Simulation summary

Within r²SCAN+U, MoMn2O6 (P-1) is found to have a calculated band gap of 1.3 eV.
Within hybrid DFT (HSE06), RhLiNa2H4 (Cmcm) is found to have a calculated band gap of 1.4 eV.
Within r²SCAN+U, V2GaO4 (Cm) is found to have a calculated band gap of 0.3 eV.
Within DFT (r2SCAN), InWCa3As5 (P1) is found to have a calculated band gap of 0.3 eV.
Au3SeF (P21/c) was studied in r²SCAN+rVV10, where its calculated band gap equals 0.0 eV.
SnReCl6 (P-3) was studied in hybrid DFT (HSE06), where its calculated band gap equals 2.4 eV.
Within hybrid DFT (HSE06), Ag3K3As2 (R-3m) is found to have a calculated band gap of 1.6 eV.
Within r²SCAN+U, Ni2ZrO4 (P1) is found to have a calculated band gap of 2.9 eV.
Within DFT (r2SCAN), Sc2Ba2Te5 (Pnma) is found to have a calculated band gap of 0.9 eV.
Within r²SCAN+rVV10, Bi2Ge2S5 (P-3m1) is found to have a calculated band gap of 0.7 eV.
Within r²SCAN+rVV10, SiS2 (P21/c) is found to have a calculated band gap of 3.4 eV.
Zn3GeO5 (Pmn21) was studied in DFT (r2SCAN), where its calculated band gap equals 1.9 eV.
Within r²SCAN+rVV10, Cr(NH3)4O(OH)·2H2O (Cm) is found to have a calculated band gap of 1.7 eV.
Within DFT (r2SCAN), Ta2O2N (P-3) is found to have a calculated band gap of 0.0 eV.
Within DFT (r2SCAN), PdCoCrSrP3 (Cmcm) is found to have a calculated band gap of 0.0 eV.
GeIrO3 (P-31m) was studied in DFT (r2SCAN), where its calculated band gap equals 1.0 eV.